1. normal Ge–Ge bond with one extra F near the interface of Ge(001) with nitrided GeO₂, 1.1 Å into the Ge from interface 2: HISS (remark: one site in one model; the passivant doesn't stay bonded at the defect; the same calculation in HSE06 missed its lab check) transition level above valence band of Ge (+1/-1) 0.53 eV
2. B replacing the dangling-bond Ge (backed by two Ge and one O) near HfO₂ on Ge(001), 0.3 Å into the Ge from interface 2, the lower (001) face of Ge against HfO2: HSE06 hybrid DFT (remark: one site in one model; one charge is only metastable; this method missed its lab check) transition level above valence band of Ge (0/-1) 2.76 eV, transition level above valence band of Ge (0/-2) 1.88 eV, transition level above valence band of Ge (-1/-2) 1.01 eV